compound  case  functional  remark  activation enthalpy at 298 K relative to the separated reactants on the singlet surface [kJ mol⁻¹]
gas-phase ligand-exchange reaction SiBr4 + Ga(CH3)3 → SiBr3CH3 + Ga(CH3)2Br  -  r2SCAN-D4//ωB97X-D3(BJ)  not checked against measurements  98.7
gas-phase reaction Ru(cymene) + C6H5OH → RuH(OC6H5)(cymene)  second reactant: a molecular model of a phenolic hydroxyl; surface modeled: an oxidised carbon mask, or a resist; cymene: p-cymene  r2SCAN-D4//ωB97X-D3(BJ) (ωB97X-V for some structures)  not checked against measurements; another of the model's groups binds in the highest saddle, which may lie too low  -100.4